According to HSE06 with spin–orbit coupling, p-type conduction in BiScTe3 (space group R3m, #160) has a maximum power factor divided by relaxation time at 600 K with a Seebeck coefficient magnitude of at least 100 μV/K of 15 ×10¹⁰ W/(m K² s).
At the HSE06 with spin–orbit coupling level, electron carriers in Sr2P2S6 (space group P2_1/c, #14) shows a maximum power factor per unit relaxation time (PF/τ) at 300 K of 10 ×10¹⁰ W/(m K² s), a maximum power factor per unit relaxation time (PF/τ) at 600 K of 22 ×10¹⁰ W/(m K² s) and a maximum power factor per unit relaxation time (PF/τ) at 900 K of 27 ×10¹⁰ W/(m K² s).